Calculations on the complex formed by a substitutional sulfur atom and a substitutional platinum atom (S_Si–Pt_Si) in silicon-I (charge -1, spin 1/2, about Cs symmetry, nucleus: Si with 3 Si at 2.34 to 2.52 Å, 1 S at 2.66 Å and 1 Pt at 2.79 Å, 2.79 Å from the atom with the most spin) with HSE06 (remark: this charge is never the stable one; the isotropic part lacks core polarization) yield an eigenvalue of A(²⁹Si) closest to zero of 17.1 MHz, an intermediate-magnitude principal value of the ²⁹Si hyperfine tensor of 17.1 MHz and a ²⁹Si A-tensor eigenvalue of greatest magnitude of 18.6 MHz. With harmonic transition-state theory on RPBE//rev-vdW-DF2, we obtain for the dissociation of adsorbed RhF6 into adsorbed RhF5 and F on F-precovered Rh(111) (9.9 F atoms per nm²) (supercell area of 1.01 nm²) (remark: any barrier to entering the layer is left out; may be too fast, as any rise to the separated fragments isn't counted) a log10 γ (reaction probability per gas-phase collision with the surface, no blocking by the layer, 300 °C) of -9.0. With rev-vdW-DF2, we obtain for *CH3Cl → *CH3 + *Cl on the Al/Ru-terminated RuAl(110) facet a C–Cl distance in the transition state, breaking bond of 2.62 Å, a TS imaginary mode frequency with a frozen slab (absolute value) of 154 cm-1, a q_Bader(ads) at the TS of -0.40 e and a zero-point energy contribution to the forward activation barrier of -0.13 eV. Calculations on a Zn atom (bonded to 4 O; 2.05 Å from the defect) at an O vacancy (charge +2; the missing O was bonded to 1 In, 1 Ga and 1 Zn; nearest metals Ga at 1.8 Å, Zn at 2.1 Å, In at 2.4 Å, Zn at 3.3 Å and In at 3.4 Å) in In-Ga-Zn oxide (amorphous, 5:1:3 metal atomic ratio) with HSE06 on r²SCAN geometries (remark: such values missed their lab check; a learned potential made the glass) yield a ⁶⁷Zn quadrupolar coupling constant C_Q of 45.4 MHz. Calculations on a Cl atom (in Cl2HSi; bonded to Si) of reacted SiHCl3 (split into Cl2HSi (on N and Si) and Cl (on Si)) on bare β-Si3N4 (0001) surface (coverage = 0.67/nm2) with PBEsol ΔSCF on r²SCAN+rVV10 geometries (remark: its lab check passed, but had no case like this; the surface is metastable, as it has a lower form; other products may be lower) yield a Cl 2p3/2 binding energy (referenced to the vacuum level of the adsorbate-free surface, calibrated to one measured line) of 205.99 eV. Calculations on the ligand transfer F* + CF3COOH → CF3COO* + HF, which hands CF3COO to a top Hf atom (originally bonded to 5 F and 3 O) on fluorinated m-HfO2(-111) with 18.3 F/nm² (1.31 nm² supercell) with RPBE//r²SCAN+rVV10 (remark: not checked against measurements; the starting site has a lower form; the surface is metastable, as it has a lower form) yield a ΔE_ads before reaction (negative if bound) of -0.01 eV. With PBEsol ΔSCF on r²SCAN+rVV10 geometries, we obtain for a Si atom (in a molecule with no bond to the surface; bonded to 3 H and N) of intact adsorbed SiH3(NEt2) on α-cristobalite SiO2(101) with 4.9 single silanols per nm² (coverage 0.61 per nm²) (remark: its lab check passed, but had no case like this) a Si 2p3/2 binding energy (referenced to the vacuum level of the adsorbate-free surface, calibrated to one measured line) of 106.76 eV and a Si 2p3/2 chemical shift referenced to the substrate's own Si 2p3/2 line of -1.64 eV. With r²SCAN+rVV10, we obtain for the reaction Al-O + HCl → Al-Cl + H-O of one molecule with one Al-O bond in amorphous LaAlO3 (at one 1.74 Å bond picked for a low transition state and for a low product, with the attacked Al bonded to 4 O, and the leaving O to 2 Al and 1 La at angles of 121° and 143° to the bond) (remark: this method missed its lab check on reaction energies; a learned potential made the glass; other bonds change too; the search is unsure in glasses with a metal; the molecule splits at another bond first; the attacked bond doesn't fully break) a reaction energy relative to the gas-phase molecule and the pristine glass (negative = exothermic) of -1.54 eV. Calculations on an O atom (bonded to 3 Ga at 1.84 to 1.87 Å) in In-Ga-Zn oxide (amorphous, 1:4:1 metal atomic ratio) (pristine structure from quench run 3) with HSE06 on r²SCAN geometries (remark: such values missed their lab check; a learned potential made the glass) yield a ¹⁷O C_Q of 6.25 MHz. With RPBE on rescaled r²SCAN geometries, we obtain for a free-standing 3.11 nm thick (110) film of CuAl2 (space group I4/mcm) (29 atomic layers, both faces Al-terminated and cut 1.35 Å above the next Al layer, with 4.9 H atoms/nm² adsorbed in an ordered layer on the top face, 300 K, current along [001]) (remark: not checked against measurements) a ballistic electrical conductance per unit width with a rigid -0.2 eV shift of the Fermi level of 28.5 G₀/nm, a ballistic electrical conductance per unit width with a rigid -0.1 eV shift of the Fermi level of 31.2 G₀/nm, a ballistic electrical conductance per unit width with a rigid +0.1 eV shift of the Fermi level of 28.8 G₀/nm and a ballistic electrical conductance per unit width with a rigid +0.2 eV shift of the Fermi level of 27.4 G₀/nm. With HSE06, we obtain for interstitial As in InAlP2 (space group P-4m2) (remark: a lower state may be missing; a further charge may be stable; this method missed its lab check) a lowest stable net charge of -1 e. Calculations on a Hf atom (bonded to 7 O at 1.97 to 2.82 Å and 1 Cl at 3.03 Å; bonded to the added Cl; 2.0 Å into the amorphous HfO2 from the interface) at a Ge dangling bond (backed by three Ge) with added Cl (charge 0; 0.2 Å into the amorphous HfO2 from the interface) in a stack of HfO2-covered Ge(001) with r²SCAN ΔSCF on HSE06 geometries (remark: atoms' shifts narrowly missed their lab check; one small model of the interface; includes a wider rearrangement of the stack; the frozen core made Hf's shifts 21% too large in test molecules) yield a Hf 4f XPS peak shift toward higher binding energy from the average position inside the amorphous HfO2 before the defect is introduced of 0.56 eV. Calculations on the H2O adsorbate on Ir(111) precovered with acetylacetonate (acac) at an areal density of 3.1 nm⁻² (1.61 nm² cell, acac: acetylacetonate) with rev-vdW-DF2 (remark: the layer rearranges into a lower form than its reference; the layer has a lower arrangement that the search missed; the search may have missed a lower arrangement of the layer) yield a q_ads (Bader) of 0.11 e, an adsorbate-induced work function change of -0.11 eV and a highest harmonic wavenumber of the adsorbate of 3322 cm-1. With r²SCAN+rVV10, we obtain for an orthorhombic (Pca2_1) HfO2(001) ferroelectric capacitor with Ti-terminated TiN(111) electrodes at zero bias (8 cation planes thick, rock-salt TiN strained to fit the film, abrupt single-domain model, polarization counted from cubic fluorite, with 1/2 F added for each outermost cation at its top interface) (remark: not checked against measurements; such voltages were far off in lab checks, mostly with the wrong sign) a (φn^top − φn^bottom)/e at zero displacement field of -0.13 V. Calculations on the oxidative addition reaction Rh(Me-amd)(CO)(g) + CH4(g) → RhH(Me-amd)(CH3)(CO)(g) (Me-amd: N,N'-dimethylacetamidinate) with ωB97X-D3(BJ) yield a Hirshfeld charge of the rhodium atom in the product of 0.41 e. With LAK on r²SCAN geometries, we obtain for an In atom (bonded to 6 O; 2.84 Å from the defect) at interstitial H (charge +1; as a hydroxyl; nearest metals Ga at 2.3 Å, Ga at 2.5 Å, In at 2.8 Å, Ga at 2.8 Å and In at 3.3 Å) in amorphous indium gallium oxide with an atomic In:Ga ratio of 1:5 (remark: such values missed their lab check, which had only other elements; a learned potential made the glass; includes a lasting rearrangement of the glass) a quadrupole coupling constant C_Q of ¹¹⁵In of 226 MHz.